| crystal | case | functional | remark | result |
|---|---|---|---|---|
| antiparallel bilayer of GaSe-type AlS on H-MoTe2 with its upper layer shifted 1/6 of the cell's long diagonal from AbA AccA stacking | sites lettered from the bottom, anions in capitals, strained to a common lattice, AbA BaaB is at 1/3 | r²SCAN+rVV10 | not checked against measurements | energy relative to AbA BaaB stacking 40.41 meV per unit cell; d_int (distance between the layers' facing atomic planes) 3.784 Å; change in electrostatic potential from the bottom vacuum to the top vacuum 48.8 mV |
| clean (111) surface of iridium | etch step HF(g) → F (on 1 Ir) + H (on 1 Ir) (HF breaking its H-F bond), 1.02 nm² supercell | transition-state theory on rev-vdW-DF2//r²SCAN+rVV10 | not checked against measurements | lg(r/s⁻¹) per free surface site at 25 °C, starting from the gas at a pressure of 1 Torr -2.1; lg(r/s⁻¹) per free surface site at 250 °C, starting from the gas at a pressure of 1 Torr 0.1; lg(r/s⁻¹) per free surface site at 600 °C, starting from the gas at a pressure of 1 Torr 1.4; log10 of the unimolecular rate constant in s⁻¹ at 25 °C, adsorbed state to transition state 4.4 |
| cyclo[CCHCHCHCH] adsorbed on Ni-terminated δ-Ni2Si(100) (axes b < a < c) | - | optB88-vdW//rev-vdW-DF2 | the same calculation in rev-vdW-DF2 missed its lab check | formation energy relative to CH4(g) and H2(g) 5.52 eV |
| amorphous ternary oxide containing indium and zinc in a mole ratio of 1 to 3 | O atom (bonded to 2 In and 2 Zn at 1.93 to 2.22 Å), melt-quench model no. 3, without defects | LAK on r²SCAN geometries | such values missed their lab check; a learned potential made the glass; the sign means little, as η is near 1 | ¹⁷O quadrupolar coupling constant C_Q 2.36 MHz |
| an O vacancy near the interface of amorphous HfO2 on amorphous InGa3Zn2O8 | 3.4 Å into the amorphous HfO2 from interface 1, at a site bonded to 4 Hf | r2SCAN | one site in one model; shallow levels aren't counted; a lower structure may be missing | charge state stable throughout the band gap of amorphous InGa3Zn2O8 2 e |
| wurtzite AlN co-doped with Zn on 2.08% of cation sites and O on 2.08% of anion sites | fully relaxed Al47ZnN47O supercell, one special quasi-random structure | r²SCAN+rVV10 | - | √(C33^D/ρ) 11.06 km/s |
| a-Si3N4 slab terminated by NH2 (4.3 nm⁻²) and NH (4.3 nm⁻²) | reaction [C6H4N3]* + HfCp(NMe2)3 → NMe2* + [C6H4N3]Hf(C5H5)(NMe2)2 (HfCp(NMe2)3 = (cyclopentadienyl)tris(dimethylamido)hafnium) at a full inhibitor layer of benzotriazole (bound by benzotriazole + NH2* → C6H4N3* + NH3; 3.4 per nm²), cell footprint 1.16 nm², gas pressure set to 10 Pa | transition-state theory on rev-vdW-DF2//r²SCAN+rVV10 | not checked against measurements; from a constrained structure, not a true saddle; its edge-sharing tetrahedra may be unusually reactive; one patch of a glass that a learned potential made; the final products' energy is unknown; the slab has a lower form; with estimated vibrations | log₁₀ of the net reaction rate per surface site (s⁻¹) at 150 °C, side reactions ignored -58.0; log₁₀ of the net reaction rate per surface site (s⁻¹) at 250 °C, side reactions ignored -47.7; log₁₀ of the net reaction rate per surface site (s⁻¹) at 350 °C, side reactions ignored -40.7 |
| unsupported (-111) nanosheet comprising 5 cationic layers of m-Hf0.5Zr0.5O2 (P21/c) | cations ordered in alternating Hf and Zr planes, 1 HCl per surface, in-plane cell area 44 Å² | PBEsol on r²SCAN+rVV10 geometries | not checked against measurements | γ_surf (mean of both faces, relative to the crystal and free HCl at 0 K) 0.45 J m⁻²; E_rel w.r.t. monoclinic P21/c bulk and HCl(g) at 0 K 123.2 meV per cation; mean HCl uptake energy per molecule, relative to the adsorbate-free film (negative if downhill) -1.860 eV |
| decomposition of chemisorbed or physisorbed CH3O to surface-bound HCHO and H on Al/Rh-terminated RhAl(110) | - | rev-vdW-DF2 | this method missed its lab check | activation energy from the adsorbed reactant 0.99 eV |
| polar orthorhombic ZrO2 whose cation sites are 6.25% La and 3.12% Ge, with 1.56% of the O sites vacant to compensate | fully relaxed, one Zr29La2GeO63 special quasirandom structure (SQS), single-domain, x_1 along the long axis and x_3 along P, with P referenced to fluorite | PBEsol | not checked against measurements | piezoelectric constant e33 -1.06 C/m2; piezoelectric constant e31 -0.93 C/m2; piezoelectric constant e32 -1.27 C/m2; piezoelectric constant e15 0.25 C/m2; piezoelectric constant e24 0.62 C/m2 |
| amorphous oxide with a metal composition of In:Ga:Zn = 10:1:1 | O atom (bonded to 4 In; 3.99 Å from the defect) at interstitial H (charge -1; as H on metal; nearest metals Zn at 1.8 Å, In at 2.0 Å, In at 2.1 Å, Zn at 3.2 Å and In at 3.3 Å) | HSE06 on r²SCAN geometries | such values missed their lab check; a learned potential made the glass; usually not the lowest form at this charge | ¹⁷O quadrupolar coupling constant C_Q -0.95 MHz |
| Al(CH3)2Cl on Rh(211) | - | detailed balance with unit sticking on rev-vdW-DF2 | this method missed its lab check on binding energies; some starts fell apart, so it may be short-lived | log10(k_des/s⁻¹) at 200 °C -8.7; log10(k_des/s⁻¹) at 300 °C -4.2; log10(k_des/s⁻¹) at 400 °C -1.1 |